DFT results

## otherwise clean AlN(11-20) surface, reaction H2(g) + C2H5* → H* + C2H6(g) (exchange with a surface group; the molecule's H atom bonds to the surface group's C atom, and the rest of the molecule stays on the surface) at a surface Al atom, a neighbouring N bears H, 1.07 nm² cell
r2SCAN+rVV10 results
ZPE correction to E_ads (before reaction): 0.11 eV
vibrational zero-point energy of the separated products relative to the separated reactants: 0.20 eV

## bare MgO(100), ligand transfer O* + TiF4 → O-TiF3* + F*, which hands F to a top Mg atom (originally bonded to 5 O), 1.41 nm² cell
r2SCAN+rVV10 results
zero-point energy correction to the pre-reaction adsorption energy: 0.05 eV
difference in zero-point vibrational energy between the product and the separated reactants: 0.02 eV